DFT results

## ZnSiN2 [P3m1]
PET-MAD-S 1.6 (machine-learned potential) results
volume: 10 Å³ per atom

## BaTeSe₂ [P4mm, #99], +2% biaxial strain in the (001) plane
HSE03 results
mean Fermi velocity: 4.308 10⁵ m/s

## Y₆Ge₃Se₂S [C2/m, #12], +0.75% biaxial strain in the (001) plane
DFT (r2SCAN) results
volume: 25 Å³ per atom

## Zn₃HgMg₂Te₆ [P3m1, #156]
SevenNet-l3i5 (machine-learned potential) results
volume: 32 Å³ per atom

## Au₂V [Immm, #71]
DFT (r2SCAN) results
remark: not the ground state; doubtful: it relaxed to a cell whose proportions differ from the given one's by over 8%; without LO-TO splitting
highest zone-center phonon frequency: 206 cm⁻¹

## Bi₄PtNi₃La₄ [P4̄3m, #215]
DFT-PBEsol results
transverse speed of sound in a polycrystal: 2.029 km/s
elastic Debye temperature: 230.4 K

## TaNb2CN2 [Amm2]
PET-OMat-S (machine-learned potential) results
lowest optical phonon at the zone centre (negative if imaginary): 177.8 cm⁻¹

## Sr3SnO4 [Amm2]
SevenNet-0 (machine-learned potential) results
volume: 18 Å³ per atom

## Cs₂WBr₆ (cesium hexabromotungstate(IV)) [Fm3̄m, #225]
AM05 results
remark: doubtful: a missing or small moment may come from starting with too little spin, or none
density of states within about 0.2 eV of the Fermi level: 1.239 states/eV per atom

## α-GeTe [R3m], at 1.5 GPa
DFT (r2SCAN) results
lowest optical phonon at the zone centre (negative if imaginary): 96.62 cm⁻¹
lattice thermal conductivity along the c axis at 300 K: 2.911 W/(m K)
measured: GeTe (R3m) at ambient pressure: thermal conductivity = 7 W/(m K) (300 K)

## Cu₃RbO₂ [P3̄m1, #164]
DFT-PBEsol results
lowest optical phonon at the zone centre (negative if imaginary): 39.35 cm⁻¹
mean electronic relative permittivity: 4.964
long-wavelength refractive index (mean over directions): 2.228

## InB4NAs4 [R3m], -2.4% biaxial strain in the (10-10) plane
TPSS results
computed smallest direct gap: 0.284 eV